| crystal | symmetry | case | theory | remark | result |
|---|---|---|---|---|---|
| Rb3Sb2Br9 | P-3m1 | (10-10) surface, ending in half a plane of RbBr over 2 Br, from the bulk band edges | r2SCAN+rVV10 | - | ionization potential 5.44 eV |
| Ti2O9P2 | No. 2 | Nd_Ti, Wyckoff position 2i (0.28, 0.77, 0.15), at the chemical potential limit that most favours the defect | r2SCAN with HSE06 band edges | further charges may be stable | formation energy at the VBM for charge state +1 3.59 eV; formation energy at the VBM for charge state 0 3.45 eV; formation energy at the VBM for charge state -1 5.00 eV |
| IrMnTe4 | No. 10 | - | r2SCAN+rVV10 | - | net magnetisation M of the isolated layer 2.83 μB per formula unit; overall nucleus-to-nucleus thickness of the 2D sheet 3.13 Å; stacking period per layer in the parent crystal 5.56 Å; shortest interlayer contact distance d_min 3.42 Å |
| BiBa6Se4 | No. 63 | (130) slab, a half-occupied layer of BaBi termination above Ba | r2SCAN+rVV10 | - | vacuum work function 2.34 eV |
| BiRbCs2F6 | No. 225 | (110) slab, 2 F termination above Cs2RbBiF2 | r²SCAN | - | position of filled surface states above the valence band edge 0.14 eV; surface LUMO depth below the bulk conduction band minimum 0.50 eV; tensile surface stress τ averaged over in-plane directions 0.0 N/m |
| KS2O3 | No. 9 | N_O, under growth conditions most conducive to the defect, on the 4a site at (0.12, 0.06, 0.44) | r2SCAN with HSE06 band edges | - | formation energy ΔE_f with the Fermi level at the center of the bandgap 3.52 eV |
| In4RhCa | No. 51 | (101) slab, a half-occupied layer of In termination above Ca | r²SCAN | - | vacuum work function 3.87 eV |
| AgC3O5N5 | No. 14 | electron self-trapping | r²SCAN | - | energy gain of the trapped state over the delocalized state 0.36 eV; energy level below the conduction band minimum 0.82 eV; lattice deformation energy 0.46 eV; hopping energy barrier E_hop 0.09 eV |
| ZnTe | - | Br_i diffusion, singly negative | RPA+ on r2SCAN's orbitals | this method missed its lab check | energy barrier for migration in three dimensions 0.87 eV |
| Al2Cu2SeS3 | No. 5 | (110) slab, Cu termination above S and, on the other side, S termination above Al | r²SCAN | - | averaged surface energy E_surf 0.61 J m⁻²; azimuthally averaged mean surface stress (tensile > 0) -0.4 N/m |
| TiNaRb3O4 | No. 14 | (10-1) slab, Na termination above Rb | r²SCAN | - | position of filled surface states above the valence band edge 0.39 eV; surface LUMO depth below the bulk conduction band minimum 0.70 eV; tensile surface stress τ averaged over in-plane directions 0.5 N/m |
| AlCa3P3 | No. 62 | Al_P, Wyck. 4c, x/a = 0.04, y/b = 0.25, z/c = 0.35 | r2SCAN with HSE06 band edges | - | ZPL (h⁺ capture at q = -1) 0.99 eV; d_FC (hole capture, initial charge state -1) 0.30 eV; average phonon energy for hole capture in charge state -1 31 meV; lower bound to the Huang-Rhys S factor for hole capture at a centre in charge state -1 9.7; ΔE_b (classical, nonradiative hole capture, q = -1) 0.39 eV; free-to-bound emission peak (radiative hole capture, initial q = -1) 0.69 eV |
| Pb3Yb5 | No. 193 | isolated Hf solute atom | r²SCAN | it replaces Yb | solution energy at the solubility limit 0.78 eV; volume difference relative to the pure host -17.4 Å³ per solute atom |
| MgAl2S4 | R-3m | Sc on Mg's site | r2SCAN+rVV10 with HSE06 band edges | - | (+1/−1) CTL above the VBM 2.53 eV; (+1/−1) CTL below the CBM 0.45 eV |
| InCo4BaO7 | No. 1 | (010) slab, Co termination above O and BaCoInO, from the bulk band edges | r2SCAN+U | - | ionization potential 4.10 eV |
| rhombohedral Bi2Se3 | - | V_Se, Wyckoff 6c, x = 0, y = 0, z = 0.21, in the chemical potential limit that most favors the defect | r2SCAN+rVV10 with HSE06 band edges | further charges may be stable | formation energy at the VBM for charge state +2 -0.02 eV; formation energy at the VBM for charge state +1 0.60 eV; formation energy at the VBM for charge state 0 1.04 eV |